[r2SCAN+rVV10] a free-standing (100) film of 6 cation layers cut from polar orthorhombic (Pca21) Hf0.5Zr0.5O2, polar axis c, Hf and Zr in alternate planes, 1×2 cell, bare, doped with 1 Ce for Hf per 51 Å² cell, dopants in the middle layers (remark: not checked against measurements): incorporation energy per Ce dopant from fluorite-structure CeO₂, with monoclinic HfO₂ as by-product = 0.623 eV per Ce
[LDA on r2SCAN+rVV10 geometries] unsupported 6-cation-layer slab model of the rutile (P42/mnm) TiO₂ (110) surface, 2×1, bare, 1 Ce for Ti per cell (38 Å²), dopants in the middle layers of the film (remark: not checked against measurements): solution energy (taking up fluorite CeO2 and giving off rutile TiO2) = 1.911 eV per Ce, abs. change in face-to-face E_vac offset (doped vs. undoped) = 0.41 eV